DFT results

With rev-vdW-DF2, we obtain for the C penetration TS at IrSi(011) (Si-terminated) (axes b < a < c, 1.3 C atoms/nm², between its most stable site up to 2.15 Å deep and that 2.15 to 4.3 Å deep) (remark: a whole plane shifted sideways, so it may depend on the slab's size) a greatest distance moved by a host atom of 0.97 Å and an elastic energy of the host crystal of 2.48 eV. Calculations on the dissociative attachment process e + PH₂(SH) → H⁻ + PH(SH) in the gas phase with CCSD(T)//ωB97X-D3(BJ) (remark: not checked against measurements) yield a thermodynamic energy threshold E_thr at 0 K of 2.46 eV. With CCSD(T)//ωB97X-D3(BJ), we obtain for the gas-phase electron–SiBr₂ collision process yielding the SiBr⁺ fragment ion, a neutral Br atom and 2 free electrons (remark: not checked against measurements) a thermodynamic energy threshold E_thr at 0 K of 10.89 eV. Calculations on an O atom (bonded to 1 In, 2 Ga and 2 Zn at 2.06 to 2.24 Å) in non-crystalline In–Ga–Zn oxide with [In]:[Ga]:[Zn] = 2:2:1 (defect-free, quenched sample 3) with r²SCAN (remark: such values missed their lab check; a learned potential made the glass) yield an oxygen-17 quadrupolar coupling C_Q of 2.41 MHz and a quadrupole asymmetry parameter η of 0.39. Calculations on a Cr dopant on a Si site in β-Si₃N₄ (charge -2, spin 2, about Cs symmetry, nucleus: N with 2 Si at 1.65 to 1.66 Å and 1 Cr at 1.94 Å, 1.94 Å from the atom with the most spin) with r²SCAN on HSE06 geometries (remark: the sign means little, as η is near 1) yield a C_Q(¹⁴N) of 1.27 MHz. Calculations on NH₂N(ads) → NH₂(ads) + N(ads) on HfN(100) (Hf/N termination) with harmonic transition-state theory on optB88-vdW//rev-vdW-DF2 (remark: the same calculation in rev-vdW-DF2 missed its lab check on barriers; the program warned about an electronic state) yield a log10 of the forward rate constant in s⁻¹ at 200 °C of 6.4, a log10 of the forward rate constant in s⁻¹ at 300 °C of 7.7, a log10 of the forward rate constant in s⁻¹ at 400 °C of 8.5 and a log10(k_rev/s⁻¹) at 300 °C, per site at unit coverages of -2.9. With PBEsol ΔSCF on r²SCAN geometries, we obtain for a pair made of an As-on-Ga antisite defect and the H interstitial in ZB GaAs (charge +1, atom: Ga with 4 As at 2.44 to 2.50 Å, 4.0 Å from the defect) (remark: such values missed their lab check, which had only other elements; one k-point can split like atoms by about 0.3 eV) a Ga 2p BE shift vs. pristine crystal of 0.27 eV. Calculations on OH adsorbed on the TiSi₂ (131) facet terminated by silicon and titanium (C54 structure, a axis shortest, c axis longest) with r²SCAN+rVV10//rev-vdW-DF2 (remark: the same calculation in rev-vdW-DF2 missed its lab check) yield a formation energy referenced to gas-phase H₂O and H₂ of -1.55 eV. Calculations on vacancy-compensated Ca-doped Pca2₁ HfO₂, Ca on 3.12% of cation sites and vacancies on 1.56% of O sites ((111) film at -3% biaxial strain, one quasi-random Hf31CaO63 cell, single domain, axis 1 the long one and 3 along the polarization as counted from fluorite) with r²SCAN (remark: not checked against measurements) yield an elastic tensor component C11 of 439 GPa, an elastic tensor component C22 of 421 GPa, an elastic tensor component C33 of 407 GPa, an elastic tensor component C23 of 143 GPa, an elastic tensor component C13 of 145 GPa and an elastic tensor component C12 of 183 GPa. With r²SCAN-D4//ωB97X-D3(BJ), we obtain for the gas-phase dissociative electron attachment e⁻ + TaEtCl4 → TaCl4⁻ + C2H5 (remark: not checked against measurements; a ground state's spin is unsure) a thermodynamic energy threshold E_thr at 0 K of 0.41 eV. Calculations on an O vacancy with added 2 H near the interface of amorphous Al2O3 on bixbyite In2O3(001) (7.3 Å into the bixbyite In2O3 from interface 1) with HISS (remark: one site in one model; a metastable level in HSE06; the passivant doesn't stay bonded at the defect; an unsure charge correction; the same calculation in HSE06 missed its lab check) yield a +4/+3 transition level above the VBM of bixbyite In₂O₃ of 3.29 eV. With CCSD(T)//ωB97X-D3(BJ), we obtain for bond scission in a free BCl₃(NH₃) molecule to form BCl₃ and NH₃ (remark: not checked against measurements) a bond dissociation energy at 0 K of 1.00 eV. With PBEsol + Boltzmann transport, we obtain for fcc Ir(110) under a thin melt-quenched SiO2 layer (layer of 38 atoms per nm², mean of 2 samples, 125 Å² surface cell) (remark: the same calculation in r2SCAN missed its lab check; a learned potential made the layer) a complement of the specularity parameter, 1 - p (0 for specular scattering) of 0.786, a one surface's contribution to (ρ − ρ_0)d in a thick film, averaged over all current directions of 5.46 μΩ cm nm, a thickness-normalised excess resistivity Δρ·d for one surface of a thick film, current in the [11̄0] direction of 4.39 μΩ cm nm and a thickness-normalised excess resistivity Δρ·d for one surface of a thick film, current in the [001] direction of 6.53 μΩ cm nm. Calculations on Cl at the coincidence interface of Rh(111) with Ta-terminated WC-type TaN(0001) (one solute atom per 1.00 nm², matched at 16:13 surface cells, rotated by 13.9°, TaN strained by 1.5% and 1.5%) with GGA-PBEsol (remark: the same calculation in r2SCAN missed its lab check; an idealized interface, with no sites tried inside the TaN; the conductor would break within itself first) yield a Rice-Wang change in cleavage work per impurity atom (negative when embrittling), impurity left on the TaN side of the cleaved interface of -5.88 eV. Calculations on the reaction CH3* + H* → CH4(g) (recombinative desorption) at two top atoms that surface each other across a trough (Si-CH3 and Si-H) on H-terminated Si(110) except at the reaction site (1.25 nm² cell) with rev-vdW-DF2//r²SCAN+rVV10 (remark: r2SCAN+rVV10 missed its lab check on barriers) yield an E_a (relative to the path's starting point) of 2.77 eV and a reverse barrier height with respect to the products in their adsorbed state of 0.88 eV. With RPBE//rev-vdW-DF2, we obtain for the reaction Ru(CH3C(CH2)CHC(CH2)CH2)* → Ru* + CH3C(CH2)CHC(CH2)CH2* on Ru(10-15) (remark: this method puts whole depositions too far uphill) a ΔE of reaction with adsorbates at infinite separation of -0.04 eV. With RPBE + dilute-defect thermodynamics with r²SCAN vibrations, we obtain for interstitial Al in Al5W (space group P6322) (Al-Al dumbbell on Al's site, lowest such form found) (remark: not checked against measurements) a lg c_d at thermal equilibrium, 400 °C, stoichiometric material, c_d per lattice site of -29.5, a log10 of the equilibrium defect site fraction (per lattice site) at 400 °C, 0.2 at.% Al excess of -28.3 and a log10 of the equilibrium defect site fraction (per lattice site) at 400 °C, 0.2 at.% W excess of -30.9. Calculations on Ag on Zr's site in Zr (space group P63/mmc) with r²SCAN (remark: not checked against measurements) yield an Ag defect formation energy (reference: elemental bulk Ag) of 0.26 eV. With ωB97M(2)//PBE0-D3(BJ), we obtain for the gas-phase reaction SiCl3(OAc) → SiCl3 + OAc (remark: not checked against measurements) an enthalpy of bond dissociation at 298 K of 490.6 kJ/mol. With r²SCAN+rVV10, we obtain for the reaction MoCl5 → MoCl4* + Cl* at a full inhibitor layer of trichloro(propyl)silane (bound by Si(nPr)Cl3 → SiC3H7Cl2* + Cl*; 1.7 per nm²), less one molecule per cell, on clean TiN(100) surface (1.78 nm² cell) (remark: not checked against measurements; an unconfirmed saddle; its electronic state is in doubt) an E_TS relative to the separated reactants of -4.79 eV, an E_TS − E_IS, with the adsorbed state as initial state (IS) of 0.98 eV and an increase in TS energy caused by the inhibitor, relative to the uninhibited surface, each at its best site of 0.84 eV. With B3LYP-D4/C-PCM, we obtain for the first transition state in the aqueous cleavage of the Si-H bond of Si(SiH3)(OH)2-H (a cluster model of silicon) by OH⁻ (3 further explicit waters, etchant at 1 mol/L, associative path; at this point: Si-O forms) a Si-H bond distance (bond to the leaving group) of 1.504 Å, a modulus of the imaginary frequency ω_i of 150 cm⁻¹, a length of the partially formed Si-O bond of 2.412 Å and an angle between the forming bond and the leaving-group bond of 177 deg. Calculations on MoCl5 adsorbed on a full inhibitor layer of 1-hexene (bound by BuCHCH2 → C6H11* + ½ H2; 3.4 per nm²), less one molecule per cell, on clean W(110) surface (1.48 nm² cell) with r²SCAN+rVV10 yield a shortest Cl–W distance between the molecule and the surface (Cl in the molecule, W in the surface) of 2.48 Å, a shortest Mo–W distance between the molecule and the surface (Mo in the molecule, W in the surface) of 2.81 Å, a precursor Mo height relative to the top of the undisturbed layer (highest heavy atom) of -3.0 Å and a net Bader charge of the adsorbed molecule of -1.83 e. With HSE, we obtain for a pair made of an O dopant on a C site and a vacancy on the Si sublattice in zinc-blende SiC (3C polytype, charge -1, spin 1/2, about Cs symmetry, nucleus: C with 3 Si at 1.78 to 1.80 Å, 3.31 Å from the atom with the most spin, mean of 2 alike) a ¹³C hyperfine tensor eigenvalue with the smallest absolute value of 20.0 MHz, an intermediate-magnitude principal value of the ¹³C hyperfine tensor of 20.2 MHz, an A(¹³C) principal value (largest in magnitude) of 39.0 MHz and a core-polarization contribution to the ¹³C isotropic hyperfine coupling constant of -6.61 MHz. Calculations on the reaction Ta(CO)2* → Ta(CO)* + CO* on Al-terminated Al3Ta(110) with optB88-vdW//rev-vdW-DF2 (remark: this method puts whole depositions too far uphill) yield a ΔE of reaction with adsorbates at infinite separation of 0.98 eV. Calculations on the gas-phase dissociative ionization e⁻ + AlCl2(NMe2) → AlCl2 + NMe2⁺ + 2 e⁻ with r²SCAN-D4//ωB97X-D3(BJ) (remark: not checked against measurements; a ground state's spin is unsure; the ion is taken intact, though it has a lower isomer) yield a thermodynamic energy threshold E_thr at 0 K of 12.30 eV. Calculations on a substitutional Ag impurity at a lattice site 2.2 Å beneath the (110) surface of Ta with r²SCAN+rVV10 on rescaled rev-vdW-DF2 geometries (remark: the same calculation in rev-vdW-DF2 missed its lab check on pure metals) yield a reaction energy ΔE for host + Ag(s) → Ag-substituted host + Ta(s) of 1.33 eV and an E_segr from a like site at 4.6 Å depth to this site (negative if exothermic) of 0.58 eV. Calculations on diffusion of the interstitial O in bulk C11b WSi2 with r²SCAN (remark: not checked against measurements) yield a migration energy barrier of 0.95 eV. Calculations on the aqueous cleavage of the Si-Ge bond of SiH2(GeH3)-GeH3 (a cluster model of SiGe) by HF with HCl (3 further explicit waters, etchant at 1 mol/L, its parts already together, direct path with no adduct) with LC-ωPBE-D3(BJ)/SMD//B3LYP-D4 (remark: this method missed its lab check; ωB97M-V's barriers for Ge and SiGe are far above those from measured etch rates) yield a Gibbs free energy of activation ΔG‡ at 25 °C for the greatest climb from the reactants or any previously reached minimum of 130.1 kJ/mol and a log10 of the pseudo-first-order Eyring rate constant per bond in s⁻¹ at 25 °C and 1 mol/L preassociated etchant of -10.0. With LAK on r²SCAN geometries, we obtain for an O atom (of a hydroxyl; neighbours Zn at 2.07 Å (which has 4 O), In at 2.12 Å (5 O); H at 0.974 Å; 0.97 Å from the defect) at interstitial H (charge +1; as a hydroxyl; nearest metals Zn at 2.4 Å, Zn at 2.5 Å, In at 2.6 Å, Ga at 2.6 Å and In at 2.7 Å) in non-crystalline In–Ga–Zn oxide with [In]:[Ga]:[Zn] = 1:3:2 (remark: such values missed their lab check; a learned potential made the glass) an oxygen-17 quadrupolar coupling C_Q of -5.94 MHz and a quadrupole asymmetry parameter η of 0.26. Calculations on dissociation of adsorbed HCHO into HCO* and H* on Si-terminated TaSi₂(101̄2) with rev-vdW-DF2 (remark: not checked against measurements; the surface itself rearranges) yield a ΔE of reaction with adsorbates at infinite separation of 0.39 eV. With scalar-relativistic r²SCAN, we obtain for a free pair of neutral cobalt and nickel atoms (lowest electronic state found, spin-unrestricted) a N↑ − N↓ at 0.35 Å separation of 1, a N↑ − N↓ at 0.4 Å separation of 3, a N↑ − N↓ at 0.45 Å separation of 1, a N↑ − N↓ at 0.5 Å separation of 3, a N↑ − N↓ at 0.6 Å separation of 3 and a N↑ − N↓ at 0.7 Å separation of 3. Calculations on pseudomorphic Ti/Hf(0001) with GGA-PBEsol (remark: the same calculation in r2SCAN+rVV10 missed its lab check on wetting) yield an energy per atom to add ML 1, referenced to strain-free bulk metal (negative if wetting) of 0.20 eV, a layer 2 addition energy per atom, relative to the equilibrium bulk metal of 0.10 eV, a layer 3 addition energy per atom, relative to the equilibrium bulk metal of 0.15 eV, a first-monolayer wetting energy per unit area relative to the bulk metal (negative = wetting) of 0.38 J m⁻², a mean adatom binding energy in the first ML, gas-phase atom reference (positive = bound) of 5.62 eV and an overlayer-to-subsurface energy difference per atom, E_sub − E_surf, for the first ML capped by one substrate layer of -0.10 eV.